According to PBE, PbMg3S4 (space group R3m) (at 1 gigapascals) has a length of lattice vector a of 4.057 Å, a c of 42.52 Å, a volumetric mass density of 3.356 g/cc, an average nearest-neighbor distance ⟨dNN⟩ of 2.498 Å, a minimum first-shell coordination distance d_min of Pb of 2.761 Å and a maximum first-shell Pb–neighbour separation r_max of 3.041 Å.